| compound | space group | system | theory | result |
|---|---|---|---|---|
| PtRuP8F24 | No. 160 | (02-21) surface plane | r²SCAN+rVV10 | specific surface energy 0.1 J/m2 |
| TlTiTaO6 | P21/c | - | r²SCAN+U | mass loss as O2 in the first decomposition step 2.0 % |